Gallium-site antimony in GaN (charge 0, atom: N with 3 Ga at 1.94 to 1.97 Å and 1 Sb at 2.09 Å, 2.1 Å from the defect) was studied in r²SCAN, where its ground-state Bader charge of N equals -1.60 e and its Δq_Bader(N) relative to the pristine bulk equals 0.01 e.